Simulation summary

Formula	Space group	System	Theory	Result
Cs4I3Cl	P4/mmm	-	r2SCAN+rVV10	density 4.53 g/cc; decomposition energy (negative if stable) 18 meV per atom; cohesion energy 3.02 eV atom⁻¹
CdTiTeO6	P312, #149	-	r2SCAN+rVV10	average volume per atom 12.2 A^3/atom
defect pyrochlore CsTaTeO6	Imma, #74	-	HSE	calculated band gap 4.06 eV
SiB3O6	C2, #5	-	GGA-PBE	enthalpy of formation -2.35 eV atom⁻¹
CaLaIr4	F-43m, #216	NM calculation	r²SCAN	enthalpy of formation -0.66 eV atom⁻¹
Pb2Cl3F	P42/mcm, #132	-	HSE	calculated band gap 4.15 eV
BeP2O6	I-42d, #122	-	G0W0 from r2SCAN	G0W0-corrected r2SCAN minimum direct band gap 10.31 eV; difference between the direct and fundamental band gaps (G0W0 from r2SCAN) 0.00 eV
UXeF9	P-1, #2	-	r2SCAN+D4	average volume per atom 15.9 A^3/atom
scheelite-type BaWO4	I41/a, #88	-	HSE	calculated smallest direct gap 6.36 eV
Zr2Co	I4/mcm, #140	-	r²SCAN	density 7.25 g/cc; N(EF) 0.88 per eV per atom
K2ScIO6	Fm-3m, #225	-	GGA-PBE	density 4.37 g/cc; decomposition energy (negative if stable) 17 meV per atom; cohesion energy 4.19 eV atom⁻¹
SiP2	R-3m	-	r2SCAN+rVV10	net magnetic moment μ 0.00 μB/atom